Simulation summary

Calculations on Sc$_4$RuCu$_2$ (space group R-3m) with DFT (r2SCAN) yield an ε$_2$^inter(3 eV) of 11 and an ε$_2$^inter(5 eV) of 7.5.

Calculations on Ca$_5$Mg$_2$Al (space group Pbam) with DFT (r2SCAN) yield an ε$_2$^inter(0.5 eV) of 95, an ε$_2$^inter(0.75 eV) of 56, an ε$_2$^inter(1 eV) of 33, an ε$_2$^inter(1.25 eV) of 17, an ε$_2$^inter(1.5 eV) of 12 and an ε$_2$^inter(2 eV) of 7.9.

Calculations on SrY$_2$Se$_3$ (space group P-3m1) with r²SCAN+rVV10 yield an ε$_2$^inter(0.5 eV) of 12, an ε$_2$^inter(0.75 eV) of 3.3, an ε$_2$^inter(1 eV) of 25, an ε$_2$^inter(1.25 eV) of 18, an ε$_2$^inter(1.5 eV) of 7.6 and an ε$_2$^inter(2 eV) of 2.5.

With DFT (r2SCAN), we obtain for Pd$_5$Pt$_2$Cu$_5$ (space group C2/m) an ε$_2$^inter(0.5 eV) of 80, an ε$_2$^inter(0.75 eV) of 56, an ε$_2$^inter(1 eV) of 45, an ε$_2$^inter(1.25 eV) of 39, an ε$_2$^inter(1.5 eV) of 29 and an ε$_2$^inter(2 eV) of 19.

With DFT (r2SCAN), we obtain for LaAu$_3$In (space group Cmcm) an ε$_2$^inter(3 eV) of 6.8 and an ε$_2$^inter(5 eV) of 6.1.

Calculations on VCoNi$_2$ (space group P4/mmm) with DFT (r2SCAN) yield an ε$_2$^inter(3 eV) of 23 and an ε$_2$^inter(5 eV) of 6.5.

Calculations on La$_2$Pd$_3$AuAl$_4$ (space group P-4m2) with DFT (r2SCAN) yield an ε$_2$^inter(0.5 eV) of 84, an ε$_2$^inter(0.75 eV) of 46, an ε$_2$^inter(1 eV) of 31, an ε$_2$^inter(1.25 eV) of 24, an ε$_2$^inter(1.5 eV) of 16 and an ε$_2$^inter(2 eV) of 12.

Calculations on BaCu$_5$GaP$_2$ (space group P4/mmm) with DFT (r2SCAN) yield an ε$_2$^inter(3 eV) of 9.5 and an ε$_2$^inter(5 eV) of 8.0.

Calculations on YNi$_5$Ge$_2$ (space group Immm) with DFT (r2SCAN) yield an ε$_2$^inter(0.5 eV) of 80, an ε$_2$^inter(0.75 eV) of 57, an ε$_2$^inter(1 eV) of 46, an ε$_2$^inter(1.25 eV) of 38, an ε$_2$^inter(1.5 eV) of 30 and an ε$_2$^inter(2 eV) of 15.

Calculations on PbTe (space group Pm-3m) with r²SCAN+rVV10 yield an ε$_2$^inter(0.5 eV) of 11, an ε$_2$^inter(0.75 eV) of 10, an ε$_2$^inter(1 eV) of 5.6, an ε$_2$^inter(1.25 eV) of 5.1, an ε$_2$^inter(1.5 eV) of 6.9 and an ε$_2$^inter(2 eV) of 40.

Calculations on Sr2Au4GaAl3 (space group P-4m2) with DFT (r2SCAN) yield an ε$_2$^inter(3 eV) of 5.4 and an ε$_2$^inter(5 eV) of 6.1.

Calculations on BaCa$_2$Pd$_2$ (space group C2/m) with DFT (r2SCAN) yield an ε$_2$^inter(3 eV) of 6.1 and an ε$_2$^inter(5 eV) of 3.1.

Calculations on ordered Mg$_2$PdGe$_{0.5}$Si$_{0.5}$ (space group P-6m2) with DFT (r2SCAN) yield an ε$_2$^inter(3 eV) of 13 and an ε$_2$^inter(5 eV) of 6.0.

Calculations on SrMgCu$_2$ (space group Pmmn) with DFT (r2SCAN) yield an ε$_2$^inter(0.5 eV) of 49, an ε$_2$^inter(0.75 eV) of 30, an ε$_2$^inter(1 eV) of 24, an ε$_2$^inter(1.25 eV) of 19, an ε$_2$^inter(1.5 eV) of 14 and an ε$_2$^inter(2 eV) of 7.2.

With DFT (r2SCAN), we obtain for Nb$_2$NiPd (space group P4/mmm) an ε$_2$^inter(0.5 eV) of 54, an ε$_2$^inter(0.75 eV) of 62, an ε$_2$^inter(1 eV) of 53, an ε$_2$^inter(1.25 eV) of 43, an ε$_2$^inter(1.5 eV) of 33 and an ε$_2$^inter(2 eV) of 20.

Calculations on Zr$_3$PdPt$_2$Zn$_2$In (space group Amm2) with DFT (r2SCAN) yield an ε$_2$^inter(0.5 eV) of 69, an ε$_2$^inter(0.75 eV) of 35, an ε$_2$^inter(1 eV) of 21, an ε$_2$^inter(1.25 eV) of 19, an ε$_2$^inter(1.5 eV) of 21 and an ε$_2$^inter(2 eV) of 27.